We ran rev-vdW-DF2 on C2H5 adlayer on the Al/Rh-terminated RhAl(110) surface (lateral cell area: 1.01 nm²) (remark: not checked against measurements; a forced packing, past saturation) and found that its mean formation energy per adsorbate (9.9 per nm², against CH4(g) and H2(g)) is 2.28 eV.

When an O atom (bonded to 2 Si at 1.61 to 1.68 Å with an angle of 136°; 1.6 Å from the defect's centre; 0.2 Å into the Si from the Si/SiO2 interface at the channel's upper face) at a Si dangling bond (backed by two Si and one O) (charge +1; 0.9 Å into the Si from the Si/SiO2 interface at the channel's upper face) in a stack of lanthanum-doped HfO2/SiO2 on (001) silicon is calculated with HSE06 (remark: one small model of the interface), the intrinsic-atomic-orbital (IAO) charge of O (ground state) is -0.85 e.

We ran collision-limit rate theory on PW6B95-D3(BJ)//ωB97X-D3(BJ) on the gas-phase ligand exchange Ti(N(CH3)2)2Cl2 + AlH3 → TiH(N(CH3)2)Cl2 + AlH2(N(CH3)2) (remark: not checked against measurements; no saddle was found, and the real rate may be far lower; the pair may be trapped as a complex) and found that its log10 of an upper bound on the rate constant in cm³ molecule⁻¹ s⁻¹ (100 °C, high-pressure limit) is -12.4, its log10 of an upper bound on the rate constant in cm³ molecule⁻¹ s⁻¹ (200 °C, high-pressure limit) is -11.4, its log10 of an upper bound on the rate constant in cm³ molecule⁻¹ s⁻¹ (300 °C, high-pressure limit) is -10.7 and its log10 of an upper bound on the rate constant in cm³ molecule⁻¹ s⁻¹ (400 °C, high-pressure limit) is -10.3.

When β-CuPd (single-crystalline, (110) top surface, in-plane current with I ⟂ [001], specularity parameter p = 0 at all surfaces) is calculated with r2SCAN + a Boltzmann size-effect model (remark: not checked against measurements; its bulk resistivity comes from a calculation that missed its lab check), the square-wire resistivity at 295 K (5 nm wide) is 26.1 μΩ cm, the square-wire resistivity at 295 K (10 nm wide) is 14.9 μΩ cm and the square-wire resistivity at 295 K (20 nm wide) is 9.20 μΩ cm.

We ran transition-state theory on optB88-vdW//r2SCAN+rVV10 on the reaction C4H12NSi* + H2O → C4H13NOSi + H* at a full inhibitor layer of bis(dimethylamino)dimethylsilane (bound by SiMe2(NMe2)2 + H* → SiC4H12N* + C2H7N; 2.3 per nm²) on hydroxylated monoclinic ZrO2(-111) with 4.5 bridging OH nm⁻² (1.33 nm² periodic slab, gas held at 10 Pa) (remark: r2SCAN+rVV10 missed its lab check on layers' densities and losses; a higher saddle may lie on the way; with estimated vibrations) and found that its log10 of the rate constant of the reaction from the adsorbed state in s⁻¹ (250 °C) is -0.8.

We ran RPBE-D3//r2SCAN+rVV10 on a freestanding MoS2 monolayer with adsorbed HCOOH (molecular adsorbate, areal density 0.72 nm⁻²) (remark: not checked against measurements) and found that its adsorption energy (negative if bound) is -0.23 eV.

When rhodium substituting for carbon in 4H-SiC (4H, C(k) site, q = +1, defect concentration 1×10²⁰ cm⁻³, free-carrier scattering neglected) is calculated with HSE06 (partly with r2SCAN force constants) + T-matrix and Boltzmann transport (remark: the same calculation in r2SCAN missed its lab check on dopants that give free carriers; from a small supercell, whose images affect the defect strongly), the mean phonon-defect scattering rate from the mass change alone (2 THz) is 0.94 ns⁻¹, the mean phonon-defect scattering rate from the mass change alone (3 THz) is 6.9 ns⁻¹, the mean phonon-defect scattering rate from the mass change alone (4 THz) is 42 ns⁻¹, the mean phonon-defect scattering rate from the mass change alone (6 THz) is 370 ns⁻¹, the mean phonon-defect scattering rate from the mass change alone (8 THz) is 88 ns⁻¹ and the mean phonon-defect scattering rate from the mass change alone (12 THz) is 73 ns⁻¹.

We ran HISS on oxygen substituting for phosphorus in zinc-blende GaP (μ_tot(q = +1) = 0 μB, μ_tot(q = 0) = 1 μB) (remark: this level is far from its measurements; such values missed their lab check) and found that its relaxation energy (charge +1, from the geometry of charge 0) is 0.52 eV, its Huang Rhys factor (charge +1, from the geometry of charge 0) is 28, its effective phonon energy (charge +1, along the +1/0 configuration coordinate) is 18 meV, its relaxation energy (charge 0, from the geometry of charge +1) is 0.35 eV, its Huang Rhys factor (charge 0, from the geometry of charge +1) is 20 and its effective phonon energy (charge 0, along the +1/0 configuration coordinate) is 17 meV.

When AlN (wurtzite), Sc content 41.7% of cation sites ((0001) film, -2% biaxial strain, one Al28Sc20N48 SQS, single-domain) is calculated with PBEsol (remark: not checked against measurements), the elastic constant C11 is 294 GPa, the elastic constant C12 is 156 GPa, the elastic constant C13 is 139 GPa, the elastic constant C33 is 201 GPa and the elastic constant C44 is 81 GPa.

When Ta migration by the interstitial mechanism in Ti2N (space group P42/mnm) is calculated with RPBE on r2SCAN geometries (remark: not checked against measurements), the migration barrier (along [110]) is 1.48 eV, the migration barrier (in all three dimensions) is 1.54 eV, the solution energy at the highest saddle (against bulk Ta) is 7.05 eV, the energy of the true interstitial above the lowest form, where it takes a host atom's site is 0.83 eV and the migration barrier as a true interstitial, never resting on a host atom's site is 0.71 eV.

When the F⁺ + Br + 2e⁻ channel in the electron ionization of gas-phase BrF is calculated with ωB97M-V//ωB97X-D3(BJ) (remark: not checked against measurements), the thermochemical threshold energy at 0 K is 19.92 eV.

When wurtzite Al0.67Sc0.33N with compensating vacancies on 2.08% of the cation sites and compensating vacancies on 2.08% of the N sites (stress-free, one quasi-random Al31Sc16N47 cell) is calculated with r2SCAN, the longitudinal sound speed along c at open circuit is 8.47 km/s.

We ran r2SCAN+rVV10 on one Ne atom in low-density non-crystalline SiO2 (most favorable site in one cell, center to nearest glass atom 2.91 Å before insertion, shortest contact after insertion 2.93 Å for Ne–O, no thermal motion) (remark: the glass is a bond-switching model) and found that its harmonic wavenumber of the guest with the glass held still (highest mode) is 100 cm-1, its harmonic wavenumber of the guest with the glass held still (2nd highest mode) is 60 cm-1 and its harmonic wavenumber of the guest with the glass held still (3rd highest mode) is 40 cm-1.

We ran rev-vdW-DF2//r2SCAN+rVV10 on MoO2Cl2 adsorbed on a full inhibitor layer of hexanethiol (bound by HexSH + OH* → C6H13S* + H2O; 4.5 per nm²) on amorphous Al2O3 with 7.2 OH/nm² (slab cell with a surface area of 1.11 nm²) (remark: not checked against measurements; includes a rearrangement of the surface; one patch of a glass that a learned potential made; the slab has a lower form) and found that its molecular adsorption energy (negative if bound) is -0.31 eV.

When the reaction Mo(Cp)* → Mo* + (Cp)* on Mo(110) precovered with 10.7 O per nm² (lateral cell area: 1.12 nm²) is calculated with rev-vdW-DF2 (remark: this method missed its lab check on clean surfaces' barriers; the layer has a lower arrangement that the search missed; the saddle has no imaginary mode on a rigid slab; the layer rearranges into a higher form than its reference, and a lower one may exist; DFT didn't follow the whole path), the activation barrier from the adsorbed reactant is 2.77 eV.

When gaseous AlH3(py) (name: trihydrido(pyridine)aluminium) is calculated with binary-encounter-Bethe (BEB) theory on Hartree-Fock orbitals with an ωB97M-V threshold (remark: not checked against measurements), the electron-impact ionization rate coefficient (Maxwellian electrons, kT = 2 eV) is 5.2e-16 m³/s, the electron-impact ionization rate coefficient (Maxwellian electrons, kT = 3 eV) is 3.9e-15 m³/s, the electron-impact ionization rate coefficient (Maxwellian electrons, kT = 5 eV) is 2.4e-14 m³/s and the electron-impact ionization rate coefficient (Maxwellian electrons, kT = 10 eV) is 1.2e-13 m³/s.